Calculated properties

[DFT (PBEsol)] HfNbO6Sn2 [#123]: density = 7.501 g/cm3, ⟨dNN⟩ = 2.183 Å, a-axis length = 4.063 Å, lattice parameter c = 8.110 Å, ⟨dNN⟩ (Nb site, 6-fold coordination) = 2.016 Å
[DFT (PBE)] FeO6OsSr2 [#123], ordered, space group P4/mmm, 33% unlike pairs: density = 6.941 g/cm3, ⟨dNN⟩ = 2.100 Å
[DFT (PBE)] In4Sb3P [P-43m]: density = 5.260 g/cm3, ⟨dNN⟩ = 2.727 Å, a-axis length = 6.464 Å, ⟨dNN⟩ (P site, 4-fold coordination) = 2.652 Å
[DFT (PBE)] O8Ta3W [#65]: density = 9.983 g/cm3, ⟨dNN⟩ = 2.017 Å, a-axis length = 7.049 Å, unit cell dimension b = 7.084 Å, lattice parameter c = 5.694 Å, ⟨dNN⟩ (Ta site, 6-fold coordination) = 2.064 Å
[DFT (PBEsol)] CdHg4Sr2Tl [#166]: density = 10.40 g/cm3, ⟨dNN⟩ = 3.175 Å, a-axis length = 5.258 Å, lattice parameter c = 25.88 Å, ⟨dNN⟩ (Tl site, 14-fold coordination) = 3.457 Å
[DFT (r2SCAN)] O6PbSnSr2 [#87]: density = 7.050 g/cm3, ⟨dNN⟩ = 2.177 Å, a-axis length = 5.769 Å, lattice parameter c = 8.452 Å, ⟨dNN⟩ (Pb site, 6-fold coordination) = 2.157 Å
[DFT (PBE)] Ga2S3 [R-3]: density = 4.033 g/cm3, ⟨dNN⟩ = 2.452 Å, a-axis length = 6.176 Å, lattice parameter c = 17.62 Å, ⟨dNN⟩ (Ga site, 6-fold coordination) = 2.486 Å [experiment: Ga2S3 (α, monoclinic, Cc): density 3.74 g/cm³]
[DFT (PBEsol)] O8SiSnZn4 [#82]: density = 5.167 g/cm3, ⟨dNN⟩ = 1.835 Å, a-axis length = 7.150 Å, lattice parameter c = 6.743 Å, ⟨dNN⟩ (Sn site, 4-fold coordination) = 1.944 Å
[DFT (PBE)] HfMo3N4 [#65]: density = 10.27 g/cm3, ⟨dNN⟩ = 2.186 Å, a-axis length = 6.125 Å, unit cell dimension b = 8.756 Å, lattice parameter c = 3.149 Å, ⟨dNN⟩ (Mo site, 6-fold coordination) = 2.193 Å
[DFT (PBEsol)] Hg6S5Se [P-3m1]: density = 9.598 g/cm3, ⟨dNN⟩ = 2.736 Å, a-axis length = 3.884 Å, lattice parameter c = 19.10 Å, ⟨dNN⟩ (Hg site, 6-fold coordination) = 2.751 Å
[DFT (PBE)] NiAs-type MnTe, (0001) biaxial strain, ε = -1%: density = 6.430 g/cm3, lattice strain perpendicular to the (0001) planes = 0.897 % [experiment: unstrained MnTe (hexagonal, P63/mmc): density 6.2 g/cm³]
[DFT (PBEsol)] Nb2W3 [#12]: density = 15.04 g/cm3, ⟨dNN⟩ = 2.747 Å, a-axis length = 13.14 Å, unit cell dimension b = 4.527 Å, lattice parameter c = 2.763 Å, lattice angle β of the conventional cell = 97.94 °
[rev-vdW-DF2] O2SnZn [#39]: density = 6.124 g/cm3, ⟨dNN⟩ = 1.995 Å, a-axis length = 9.730 Å, unit cell dimension b = 4.675 Å, lattice parameter c = 5.153 Å, ⟨dNN⟩ (Zn site, 2-fold coordination) = 1.947 Å
[DFT (PBEsol)] GaY2BN4 [P3m1]: density = 4.908 g/cm3, ⟨dNN⟩ = 1.909 Å, a-axis length = 3.398 Å, lattice parameter c = 10.64 Å, ⟨dNN⟩ (Y site, 4-fold coordination) = 2.188 Å
[DFT (PBEsol)] CoCu2Sn [#99]: density = 9.412 g/cm3, ⟨dNN⟩ = 2.519 Å, a-axis length = 3.141 Å, lattice parameter c = 5.451 Å, ⟨dNN⟩ (Sn site, 14-fold coordination) = 2.812 Å
[DFT (PBEsol)] Ga2AsSb [R3m]: density = 5.447 g/cm3, ⟨dNN⟩ = 2.515 Å, a-axis length = 4.169 Å, lattice parameter c = 40.84 Å, ⟨dNN⟩ (Ga site, 4-fold coordination) = 2.554 Å